DFT results

crystal  space group  case  functional  result
Na₃AsSe₄  P4̄2₁c, #114  -  LDA  directionally averaged hole effective mass (harmonic mean) 0.782 m0
ScBiSb₂Te₆  -  Ge on the Sb site (site 1 of 2) in a sheet, 1 out of 4  PBE  calculated max. energy gap near EF 0.825 eV; calculated HOMO-LUMO energy gap ΔEHL 0.000 eV